Simulation summary

formula & system & method & remark & adsorption energy, defined as E(adsorbate/surface) − E(surface) − E(free adsorbate) [eV] \\
\hline
CN adsorbed on hydroxylated α-cristobalite SiO$_{2}$(101) with 4.9 single Si–OH groups per nm² & molecular adsorbate, areal density 0.61 nm⁻² & ωB97M-V//r2SCAN+rVV10 & the same calculation in r2SCAN+rVV10 missed its lab check; at best metastable, as a reacted form is lower in r2SCAN+rVV10 & -0.56 \\